Calculated properties

With r²SCAN, we obtain for the Mg-Zr-Zn compound Mg5ZrZn6 in Cmmm a density of states at the Fermi energy of 0.33 per eV per atom. With r²SCAN, we obtain for Sc3Co8Al in R3m a density of states at the Fermi energy of 1.05 per eV per atom. Calculations on NbNiB2 (niobium nickel boride) in Pnma with r²SCAN yield a density of states at the Fermi energy of 0.23 per eV per atom. Calculations on B2 TiBe with r²SCAN yield a density of states at the Fermi energy of 0.24 per eV per atom. With r²SCAN, we obtain for V4WMo4 in I4/mmm a density of states at the Fermi energy of 0.67 per eV per atom. With r²SCAN, we obtain for the Y-Mg-Au-Ga compound Y2MgAu3Ga4 in P-4m2 a density of states at the Fermi energy of 0.43 per eV per atom. Calculations on PdSnTe4 (palladium tin telluride) in P2/m with r2SCAN+rVV10 yield a density of states at the Fermi energy of 0.42 per eV per atom. With r²SCAN, we obtain for the Ta-Cr-Fe compound Ta4Cr3Fe in Pmmm a density of states at the Fermi energy of 0.61 per eV per atom.